{"formula": "CrAu4", "sg": "I4/m", "case": "spins parallel", "xc": "DFT-HSE06", "magnetic moment [μB/atom]": 0.8}
{"formula": "Co4Ni3Pd", "sg": "P-6m2, No. 187", "xc": "rSCAN", "magnetic moment [μB/atom]": 1.3}
{"formula": "Fe4Co4PtNi", "sg": "Amm2, No. 38", "case": "at 10 GPa", "xc": "DFT (LDA)", "magnetic moment [μB/atom]": 1.5}
{"formula": "La2Ni2O5", "sg": "C2/c, No. 15", "case": "at 4 GPa", "xc": "DFT-r2SCAN", "magnetic moment [μB/atom]": 0.2}
{"formula": "Ti3CrC4", "sg": "R-3m, No. 166", "xc": "SCAN+rVV10", "magnetic moment [μB/atom]": 0.2}
{"formula": "Pt4CoAl5", "sg": "P4/mmm, No. 123", "case": "+4.5% shear strain between [001] and [100]", "xc": "DFT (LDA)", "remark": "doubtful: the run may have ended in a false, metastable or unconverged electronic or spin state", "magnetic moment [μB/atom]": 0.0}
{"formula": "Mn4Pt2CuAu", "sg": "C222, No. 21", "xc": "DFT-PBEsol", "magnetic moment [μB/atom]": 0.0}
{"formula": "KFeTa2O6", "sg": "Fm-3m, No. 225", "xc": "r2SCAN+SOC", "remark": "not the ground state", "magnetic moment [μB/atom]": 0.3}
{"formula": "Fe3Pt2Ni", "sg": "C2/m", "case": "at 9 GPa", "xc": "PBEsol+SOC", "magnetic moment [μB/atom]": 1.6}
{"formula": "Sc4TiCd5", "sg": "P4/mmm, No. 123", "xc": "DFT-PBEsol", "magnetic moment [μB/atom]": 0.1}
{"formula": "Rh3Co", "sg": "Pm-3m", "case": "+1.5% uniaxial strain along [110]", "xc": "DFT-PBEsol", "magnetic moment [μB/atom]": 0.7}
{"formula": "U2Co3Si", "sg": "P63/mmc", "case": "+2.4% biaxial strain in the (0001) plane", "xc": "BEEF-vdW", "magnetic moment [μB/atom]": 0.3}
{"formula": "YFe2Al2", "sg": "I4/mmm, No. 139", "case": "spins ferromagnetic", "xc": "AM05", "magnetic moment [μB/atom]": 0.3}
{"formula": "CuMoFe2Pt4", "sg": "P4/mmm", "case": "+1.5% biaxial strain in the (001) plane", "xc": "DFT-PBEsol", "magnetic moment [μB/atom]": 0.9}
{"formula": "TaMoCo5Pt", "sg": "P1, No. 1", "xc": "DFT-PBEsol", "magnetic moment [μB/atom]": 0.2}
{"formula": "Tl2MnFCl3", "sg": "Immm, No. 71", "xc": "DFT (LDA)", "remark": "not the ground state", "magnetic moment [μB/atom]": 0.7}
{"formula": "HfMnCoRh", "sg": "F-43m, No. 216", "xc": "DFT (LDA)", "magnetic moment [μB/atom]": 1.2}
{"formula": "La4VP2Se", "sg": "P2/m, No. 10", "xc": "PBEsol+SOC", "remark": "not the ground state", "magnetic moment [μB/atom]": 0.5}
{"formula": "Ti3VSe3Te5", "sg": "P3m1", "xc": "BEEF-vdW", "magnetic moment [μB/atom]": 0.1}
{"formula": "Fe5CoNi2", "sg": "I4/mmm, No. 139", "case": "+2% biaxial strain in the (001) plane, other dimensions held", "xc": "DFT-PBEsol", "magnetic moment [μB/atom]": 2.0}
{"formula": "Ti2Si2O7", "sg": "C2/m, No. 12", "xc": "MVS", "magnetic moment [μB/atom]": 0.2}
{"formula": "TiMnCo4", "sg": "F-43m, No. 216", "case": "+3% biaxial strain in the (001) plane", "xc": "AM05", "magnetic moment [μB/atom]": 1.3}
{"formula": "CoAu2AgIn2", "sg": "R3m, No. 160", "xc": "DFT-HSE06", "magnetic moment [μB/atom]": 0.4}
{"formula": "MnAg2Ga", "sg": "P4/mmm, No. 123", "xc": "DFT-r2SCAN", "magnetic moment [μB/atom]": 0.0}